DFT results

Q: What does r2SCAN meta-GGA give for Rb2TaNbO6 (Imm2) (on the lattice of K2TaNbO6) (remark: without LO-TO splitting)?
A: The highest phonon wavenumber at q = 0 (without LO–TO splitting) is 910 1/cm.